{"formula": "non-crystalline CaMgSi2O6", "case": "reaction Mg-O + NH3 → Mg-NH2 + H-O of one molecule with one Mg-O bond, at one 2.19 Å bond picked as typical, with the attacked Mg bonded to 6 O, and the leaving O to 1 Si, 2 Mg and 1 Ca at angles of 93°, 113° and 138° to the bond", "xc": "r²SCAN on r²SCAN+rVV10 geometries", "remark": "barely checked against measurements; a learned potential made the glass; other bonds change too; probably about 0.2 eV too low, to judge by coupled cluster on molecules; the search is unsure in glasses with a metal", "transition-state energy (relative to the free gas and the empty glass) [eV]": 1.87}
{"formula": "bare α-quartz SiO2(0001) reconstructed into surface Si–O–Si bridges", "case": "etch step (*O)4Si + H2O(g) → (*O)3Si(OH) + *OH (H2O breaking the Si-O back bond), 1.44 nm² surface cell", "xc": "HSE06-D3(BJ)//r²SCAN+rVV10", "remark": "not checked against measurements", "reaction energy (from the separated reactants to the product, at the best site found) [eV]": -0.63}
{"formula": "IGZO", "sg": "P2/m, No. 10", "case": "Mg-on-Zn substitution complexed with a W-on-In substitution, Ga and Zn ordered in rows, charge +1, spin 1, on the In site with 6 O at a mean 2.19 Å, about C1 symmetry, nucleus: In with 6 O at 2.15 to 2.23 Å, 3.32 Å from the atom with the most spin", "xc": "HSE", "remark": "sensitive to the k-mesh", "quadrupole coupling eQVzz/h of ¹¹⁵In [MHz]": 150, "field-gradient asymmetry η": 0.53, "net spin on the atom (in its Voronoi cell) [electrons]": 0.018, "net s spin on the atom (in its PAW sphere) [electrons]": 0.017, "net p spin on the atom (in its PAW sphere) [electrons]": 0.005, "net d spin on the atom (in its PAW sphere) [electrons]": 0.001}
{"formula": "titanium nitride", "sg": "Fm-3m, No. 225", "case": "ordered alloy with Zr substituting for 1 of 8 Ti atoms, neutral Ti7ZrN8 cell of symmetry Fm-3m, in tension along [100], other stresses relaxed", "xc": "RPBE", "true tensile stress (at 1% tensile strain) [GPa]": 4.46, "true tensile stress (at 2.5% tensile strain) [GPa]": 10.2, "true tensile stress (at 5% tensile strain) [GPa]": 17.9, "true tensile stress (at 7.5% tensile strain) [GPa]": 23.3, "true tensile stress (at 10% tensile strain) [GPa]": 26.3, "true tensile stress (at 12.5% tensile strain) [GPa]": 27.2}
{"formula": "metal-ferroelectric-metal stack of (001)-oriented Pca2_1 Hf0.5Zr0.5O2 and Ir(001) electrodes at zero bias", "case": "8 cation layers, ordered cation arrangement, fcc iridium pseudomorphic to the film, single ferroelectric domain, abrupt junctions, P relative to centrosymmetric cubic fluorite", "xc": "LDA on r²SCAN+rVV10 geometries", "remark": "not checked against measurements; the electrode is strained by up to 7.4%; an electrode reconstructed", "out-of-plane electric field in the film (negative if it opposes the polarization) [MV/cm]": 4.4}
{"formula": "palladium silicide", "sg": "P-62m, No. 189", "case": "Be-on-Pd substitution, lowest-energy inequivalent site", "xc": "PBEsol on r²SCAN geometries", "remark": "not checked against measurements", "solution energy (against bulk Be and bulk Pd) [eV]": 1.13}
{"formula": "the reaction Rh(CH2CHCH2)(CO)2* → Rh(CH2CCH2)(CO)2* + H* on Si-terminated MnP-type RhSi(011) (axes b < a < c) precovered with 7.6 CH3 per nm²", "case": "1.58 nm² cell", "xc": "harmonic transition-state theory on r²SCAN+rVV10//rev-vdW-DF2", "remark": "the same calculation in rev-vdW-DF2 missed its lab check on clean surfaces' barriers; the layer rearranges into a higher form than its reference, and a lower one may exist; the barrier may be far too high, as the path may not begin at the reactant's lowest pose; the search may have missed a lower arrangement of the layer; the barrier may be too low, as DFT didn't follow the whole path; may be too fast, as any rise to the separated fragments isn't counted", "log10 of the forward rate constant in s⁻¹ (200 °C)": -6.9, "log10 of the forward rate constant in s⁻¹ (300 °C)": -3.1, "log10 of the forward rate constant in s⁻¹ (400 °C)": -0.5}
{"formula": "amorphous ternary oxide containing indium and gallium in a mole ratio of 2 to 1", "case": "Ga atom (neighbours O at 1.87, 1.91, 1.92, 1.92 and 2.17 Å; nearest metal Ga at 2.94 Å; 3.84 Å from the defect) at interstitial H (charge +1; as a hydroxyl; nearest metals In at 2.3 Å, In at 2.6 Å, In at 2.7 Å, In at 2.7 Å and Ga at 3.0 Å)", "xc": "r²SCAN ΔSCF", "remark": "not checked against measurements; a learned potential made the glass; without the cell's charged background, about 0.2 eV higher per unit of positive charge", "core-level Ga 2p binding-energy shift (relative to its element's mean in the defect-free film) [eV]": 0.04}
{"formula": "HZO", "sg": "Pc, No. 7", "case": "Ta-on-Hf substitution complexed with the O vacancy, polar o-phase, (001) planes stacked Hf/Zr/Hf/Zr, q = -2, spin state S = 1/2, O site with a first shell of 1 Hf + 2 Zr at d_avg = 2.11 Å, local symmetry ~C1", "xc": "DD-PBE0 on HSE06 geometries", "net spin on all the Hf atoms [electrons]": 0.00, "net spin on all the O atoms [electrons]": 0.21, "net spin on all the Ta atoms [electrons]": 0.60, "net spin on all the Zr atoms [electrons]": 0.19}
{"formula": "titanium aluminide", "sg": "P4/mmm, No. 123", "case": "freestanding 1.85 nm thick membrane with (111) surface orientation, made, 8 atomic monolayers, 300 K, J ∥ [11-2], 4-atom cell indexing", "xc": "r²SCAN", "remark": "not checked against measurements; a lower magnetic state may have been missed; magnetic here, unlike the bulk, perhaps spuriously; functionals differ widely on its moments", "ballistic conductance per width (Fermi level shifted by -0.2 eV) [G₀/nm]": 11.0, "ballistic conductance per width (Fermi level shifted by -0.1 eV) [G₀/nm]": 11.2, "ballistic conductance per width (Fermi level shifted by +0.1 eV) [G₀/nm]": 11.0, "ballistic conductance per width (Fermi level shifted by +0.2 eV) [G₀/nm]": 11.3}
{"formula": "monoclinic zirconium dioxide", "sg": "P21/c, No. 14", "case": "Ga-on-Zr substitution complexed with a Si-on-Zr substitution, charge 0, spin 1/2, about C1 symmetry, nucleus: O with 1 O at 2.13 Å and 3 Zr at 2.16 to 2.22 Å, with the most spin", "xc": "r²SCAN on HSE06 geometries", "remark": "a lower, rearranged state exists", "quadrupole coupling eQVzz/h of ¹⁷O [MHz]": -7.46, "net spin on the atom (in its Voronoi cell) [electrons]": 0.538}
{"formula": "copper dialuminide", "sg": "I4/mcm, No. 140", "case": "C16 phase, pure shear stress on the (110) plane in the [1-11] direction", "xc": "r²SCAN", "volume change (at 1.4% shear strain) [%]": 0.0, "volume change (at 3.5% shear strain) [%]": 0.1, "volume change (at 7% shear strain) [%]": 0.1, "volume change (at 10.5% shear strain) [%]": 0.3, "volume change (at 14% shear strain) [%]": 0.5, "volume change (at 17.5% shear strain) [%]": 0.6}
{"formula": "rearranged form of bare monoclinic HfO2(001), then modified (O replaced by 2 F: 8.5 per nm²)", "case": "recoil ejection of HfF5 from the surface, kick along the outward normal to the group HfF5 as a whole with ligands that it shared with its neighbours, which has 1 Hf-O, 1 Hf-F and 5 F-Hf bonds to the surface and whose Hf lies 1.57 Å below the highest atom, 1.06 nm² cell at 0 K", "xc": "r²SCAN", "mean Bader charge of the F bonded to it (before the kick) [e]": -0.77, "mean Bader charge of the Hf bonded to it (before the kick) [e]": 2.70, "mean Bader charge of the O bonded to it (before the kick) [e]": -1.37}
{"formula": "the reaction Si3H8* → SiH3SiH2* + SiH3* on Ni/Si-terminated NiSi(111) precovered with 8.6 CO per nm²", "case": "1.16 nm² cell", "xc": "harmonic transition-state theory on rev-vdW-DF2", "remark": "this method missed its lab check on clean surfaces' barriers; the surface itself rearranges; the layer rearranges into a higher form than its reference, and a lower one may exist; the barrier may be too high, as the path starts above the reactants' lowest state", "log10 of the backward rate constant in s⁻¹ (300 °C, per site at unit coverages)": -14.8}
{"formula": "the reaction AlH2(MeCp)* → AlH2* + (MeCp)* on Al-terminated D023-ZrAl3(110)", "xc": "optB88-vdW//rev-vdW-DF2", "remark": "this method puts whole depositions too far uphill", "reaction energy (each species adsorbed separately) [eV]": 0.43}
{"formula": "ZrB2", "sg": "P6/mmm", "case": "Cr migration by the interstitial mechanism", "xc": "r²SCAN", "remark": "not checked against measurements; may not be converged with the cell's size", "solution energy at the highest saddle (against bulk Cr) [eV]": 10.84}
{"formula": "Ta4N5", "sg": "I4/m", "case": "Ge on N's site, the lowest of the inequivalent sites", "xc": "RPBE on r²SCAN geometries", "remark": "not checked against measurements", "solution energy (against bulk Ge and N2) [eV]": 4.90}
{"formula": "(2×1)-reconstructed Si(100) surface with each dimer atom capped by a single H", "case": "band of the symmetric Si-O stretch of O bonded to C and Si (the higher in wavenumber of 2 such; one mode per cell) at the reacting site after the step Si-H* + SiPh(OMe)3 → Si-SiPh(OMe)2* + MeOH, cell area 1.2 nm²", "xc": "rev-vdW-DF2", "remark": "the product may have lower forms", "mean length of the stretching bonds [Å]": 1.658}
{"formula": "amorphous Ta2O5 with 4.7 OH per nm²", "case": "reaction O-H* + O-AlMe(OiPr)* → (O)2Al(OiPr)* + CH4 (later ligand exchange; following O-H* + AlMe2(OiPr) → O-AlMe(OiPr)* + CH4; the grafted Al is bonded to one O and one OH of the surface), 1.27 nm² cell", "xc": "transition-state theory on r²SCAN+rVV10", "remark": "this method missed its lab check on barriers; may be largely strain; one patch of a glass that a learned potential made", "log10 of the rate constant of crossing the barrier in s⁻¹ (100 °C)": 1.7, "log10 of the rate constant of crossing the barrier in s⁻¹ (200 °C)": 3.9, "log10 of the rate constant of crossing the barrier in s⁻¹ (300 °C)": 5.4, "log10 of the rate constant of crossing the barrier in s⁻¹ (400 °C)": 6.4}
{"formula": "titanium aluminum nitride Ti2AlN", "sg": "P63/mmc, No. 194", "case": "vacancy-mediated Ta diffusion, substitutional on the Al site, paired with V_Al", "xc": "optB86b-vdW on r²SCAN geometries", "remark": "the same calculation in r2SCAN missed its lab check; diffusion in real samples may be far faster", "activation energy of diffusion with equilibrium vacancies (against bulk Al) [eV]": 3.99}
{"formula": "gaseous Ti(SiH3)(NMe2)3", "case": "name: tris(dimethylamido)(silyl)titanium", "xc": "ωB97M-V//ωB97X-D3(BJ)", "Ti 3d share of the extra electron's orbital in the relaxed anion [%]": 93, "root-mean-square radius of the extra electron's orbital in the relaxed anion [Å]": 1.2}
{"formula": "Langmuir–Hinshelwood step SiH4* + F* → SiH3* + HF* on F-precovered (17.7 F per nm²), Si-terminated Mo3Si(110)", "case": "surface cell area 1.35 nm²", "xc": "rev-vdW-DF2", "remark": "this method missed its lab check on clean surfaces' barriers; the surface itself rearranges; the layer rearranges into a higher form than its reference, and a lower one may exist; only an estimate, as no saddle converged", "reverse activation barrier from the separately adsorbed products [eV]": 1.23}
{"formula": "cubic gallium arsenide", "case": "B-on-Ga substitution complexed with a Ga-on-As antisite, charge -1, spin 1/2, about Cs symmetry, nucleus: As with 4 Ga at 2.46 Å, 8.01 Å from the atom with the most spin, mean of 2 alike", "xc": "r²SCAN on HSE06 geometries", "net spin on the atom (in its Voronoi cell) [electrons]": 0.022}
{"formula": "amorphous ternary oxide containing gallium and zinc in a mole ratio of 2 to 1", "case": "13 O atoms (those within 4 Å of the defect) at an O vacancy (charge 0; the missing O was bonded to 2 Ga and 2 Zn; nearest metals Zn at 2.1 Å, Ga at 2.2 Å, Ga at 2.2 Å, Zn at 2.3 Å and Ga at 3.5 Å)", "xc": "r²SCAN", "remark": "not checked against measurements; a learned potential made the glass", "mean initial-state O 1s binding-energy shift (relative to the same atoms without the defect) [eV]": 0.00}
{"formula": "IrCl(CO)3 adsorbed on Si-terminated IrSi(011) (axes b < a < c) precovered with 10.2 H per nm²", "case": "1.57 nm² cell", "xc": "rev-vdW-DF2", "remark": "this method missed its lab check on clean surfaces; the layer rearranges into a higher form than its reference, and a lower one may exist; an adsorbed state may be short-lived; it may split as it lands", "change in adsorption energy from the clean surface (positive if weaker) [eV]": 0.83}
{"formula": "H-terminated Si(001)-(2×1) under +3.0% in-plane strain", "case": "neutral Bi atom on Si's site, 2.51 nm² surface cell", "xc": "RPBE//r²SCAN+rVV10", "remark": "r2SCAN+rVV10 missed its lab check", "segregation energy from the ninth atomic layer to the top atomic layer (negative if favourable) [eV]": 0.23, "segregation energy from the ninth atomic layer to the second atomic layer (negative if favourable) [eV]": -0.33, "segregation energy from the ninth atomic layer to the third atomic layer (between the dimer rows) (negative if favourable) [eV]": -0.29, "segregation energy from the ninth atomic layer to the third atomic layer (under a dimer row) (negative if favourable) [eV]": 0.10, "segregation energy from the ninth atomic layer to the fourth atomic layer (between the dimer rows) (negative if favourable) [eV]": -0.14, "segregation energy from the ninth atomic layer to the fourth atomic layer (under a dimer row) (negative if favourable) [eV]": 0.20}
{"formula": "the reaction SiHCl3* → SiHCl2* + Cl* on Si-terminated C54-TiSi2(111) precovered with 4.4 CH3CH(CH3)O per nm²", "case": "1.36 nm² cell", "xc": "harmonic transition-state theory on optB88-vdW//rev-vdW-DF2", "remark": "the same calculation in rev-vdW-DF2 missed its lab check on clean surfaces' barriers; the surface itself rearranges; the layer rearranges into a higher form than its reference, and a lower one may exist; an adsorbed state may be short-lived; the layer has a lower arrangement that the search missed; counts from the reactant's rearranged layer; the search may have missed a lower arrangement of the layer; the barrier may be too low, as DFT didn't follow the whole path; a lower path may have been missed", "log10 of the backward rate constant in s⁻¹ (300 °C, per site at unit coverages)": 5.9}
{"formula": "the aqueous cleavage of the Si-Si bond of SiF3-SiF3 (a cluster model of silicon) by HF", "case": "3 further explicit waters, etchant at 1 mol/L, associative path", "xc": "r²SCAN-D4/SMD//B3LYP-D4", "remark": "this method missed its lab check; the change with temperature is unreliable; rough, as its top isn't a saddle", "log10 of the Eyring rate per bond in s⁻¹ (80 °C, 1 mol/L of etchant)": 1.2}
{"formula": "1L WS2 covered by amorphous HfO2", "case": "Hf atom (bonded to 5 O at 1.99 to 2.18 Å and 1 Hf at 3.56 Å; 2.0 Å from the defect's centre; 5.1 Å into the amorphous HfO2 from the interface) at an O vacancy (charge +1; spin moment 1 μB; 3.2 Å into the amorphous HfO2 from the interface) in a stack", "xc": "HSE06 ΔSCF on HSE06+D3(BJ) geometries", "remark": "atoms' shifts narrowly missed their lab check; one small model of the interface; the mean of any spin-split line; the frozen core made Hf's shifts 21% too large in test molecules", "core-level Hf 4f binding-energy shift (relative to the same atom without the defect) [eV]": 0.18}
{"formula": "one F atom on free-standing monolayer h-BN with a six-atom hole (one ring)", "xc": "r²SCAN+rVV10", "remark": "r2SCAN+rVV10 missed the one such barrier measured; the top is no saddle, but the path's highest minimum; only between two bound sites, not for getting free; leaving the opening costs more", "barrier to pass through the sheet from where it lands [eV]": 0.00}
{"formula": "c-boron nitride", "case": "Fe-on-B substitution, charge +1, atom: B with 4 N at 1.54 to 1.57 Å, 2.6 Å from the defect", "xc": "HSE06 ΔSCF on r²SCAN geometries", "remark": "such values missed their lab check, which had only other elements", "core-level B 1s binding-energy shift (relative to the perfect crystal) [eV]": 0.70}
{"formula": "the reaction Ta(NH)I3* → TaNI3* + H* on N-terminated ε-TaN(10-11)", "xc": "harmonic transition-state theory on RPBE//rev-vdW-DF2", "remark": "a pose with a barely broken bond is lower; further bonds break past the saddle", "log10 of the forward rate constant in s⁻¹ (200 °C)": 1.6, "log10 of the forward rate constant in s⁻¹ (300 °C)": 3.6, "log10 of the forward rate constant in s⁻¹ (400 °C)": 5.0}